First-principles data

| Formula | Symmetry | Method | Magnetic moment per atom [μ_B/atom] |
|---|---|---|---|
| half-Heusler LuNiSb | F-43m | r2SCAN | 0.00 |
| cubic perovskite CsPbF3 | - | r2SCAN+rVV10 | 0.00 |